DFT results

trigonal Al7Zn2(10-10) slab (No. 162), t_film = 12.7 Å; r2SCAN; γ_surf 1.00 J/m2
monoclinic Ge3Sn2Te5(010) slab (No. 8), t_film = 4.3 Å; HISS; theoretical bandgap 0.91 eV
monoclinic Br4HgPb2 (No. 12); PBEsol; wavenumber of the lowest-lying optical phonon at the Brillouin zone centre (negative if imaginary) 16.63 cm⁻¹
tetragonal LiCl (lithium chloride) (No. 136); LDA (remark: doubtful: it includes the strain energy of another functional's geometry); E_form -1.97 eV atom⁻¹ [experimental value: LiCl (cubic, Fm-3m): formation enthalpy = -408 kJ/mol]
Tl6SI4 (P4/mnc), neutral Tl vacancy (site 1 of 2), 44-atom cell, from the pure elements; HSE06 (remark: doubtful: it includes the strain energy of another functional's geometry); E_f 1.87 eV
rhombohedral Ag4AlCu3(11-20) slab (No. 160), t_film = 4.2 Å; HSE06; workfunction 4.34 eV
B2 cobalt aluminide (No. 221), Ge_{Al} center, site fraction 1/16; r2SCAN; substitution energy E_sub 1.24 eV
1T-titanium diselenide (No. 164), Mo_{Ti} center, site fraction 1/9; MACE-MPA-0 (machine-learned potential) (remark: doubtful: it includes the strain energy of another functional's geometry); substitution energy E_sub 1.87 eV
monoclinic Br4Cl2RuTl2(001) slab (No. 12), t_film = 17.5 Å; HSE06; net magnetization 0.22 Bohr magnetons per atom
VP4 (C2/c), (001) surface, 10.8 Å film; PBEsol; γ_surf 1.12 J/m2
PtPdTe4 (C2/m), (110) surface, 4.0 Å film; PBEsol; γ_surf 0.64 J/m2
monoclinic In4Ni3 (No. 12); BLYP (remark: doubtful: it includes the strain energy of another functional's geometry); E_form 0.04 eV atom⁻¹
tetragonal Cs2HgSnTe4(100) slab (No. 121), t_film = 4.5 Å; SG4; valence band maximum below the vacuum level 4.85 eV
rhombohedral SeTeZn2 (No. 160); HSE06; a-axis lattice constant 4.190 Å; lattice parameter c 20.53 Å; D_calc 5.385 g/cm3; nearest-neighbor distance averaged over all atoms 2.517 Å; average distance from Te to its 4 nearest neighbors 2.621 Å
cubic AsCu3Se4 (No. 215); PBEsol; density of states within about 0.4 eV of the Fermi energy 0.463 states/eV per atom; VRH shear modulus G 20.78 GPa; isotropic Young's modulus in the Voigt–Reuss–Hill (VRH) scheme 56.96 GPa; C11 92.07 GPa; C12 63.66 GPa; C44 26.83 GPa [experimental value: AsCu3Se4 (I-42m): shear modulus = 25.2 GPa (298 K, ultrasound), Young's modulus = 70 GPa (298 K)]
orthorhombic AlCsH2(100) slab (No. 63), t_film = 14.8 Å; N12-SX; valence band maximum below the vacuum level 2.42 eV
Ag2Cl6Hf, Vac_{Cl} (q = 0) center in a sheet, periodic cell with 36 atoms; HSE12; theoretical widest band gap in the vicinity of the Fermi level 2.357 eV; theoretical ε(lowest unoccupied) − ε(highest occupied) 1.567 eV; net magnetic moment of the simulation cell (spin only) 1 Bohr magnetons; largest atomic spin magnetic moment 0.234 Bohr magnetons
orthorhombic AlAuCa (No. 62), Au_{Ca} (q = 0) center, vs. pure elements, 24 atoms/cell; PBEsol; E_f 1.38 eV
WMn2Ga (P4/mmm), (110) surface, 6.3 Å film; r2SCAN (remark: doubtful); workfunction 4.71 eV
tetragonal CuHf4Zn3(110) slab (No. 123), t_film = 6.8 Å; PET-OMAD-S (machine-learned potential); γ_surf 1.88 J/m2
tetragonal Ge2IrLaMg (No. 119); SevenNet-0 (machine-learned potential); VRH shear modulus G 29.08 GPa; isotropic Young's modulus in the Voigt–Reuss–Hill (VRH) scheme 79.68 GPa; C11 141.5 GPa; C12 67.71 GPa; C13 88.53 GPa; C33 155.7 GPa
Cs2PdCuCl6 (I4/mmm), neutral Cs interstitial, 30-atom cell; r²SCAN+SOC; density of states within about 0.4 eV of the Fermi energy 0.201 states/eV per atom
cubic Co3Ni(111) slab (No. 221), t_film = 6.0 Å; mBEEF (remark: doubtful: it includes the strain energy of another functional's geometry); γ_surf 2.18 J/m2
orthorhombic As4B2In3P(100) slab (No. 44), t_film = 5.7 Å; r2SCAN; nearest-neighbor distance averaged over all atoms 2.290 Å; extent of the slab's atomic coordinates along the surface normal 4.795 Å; minimum distance between any two atoms 1.925 Å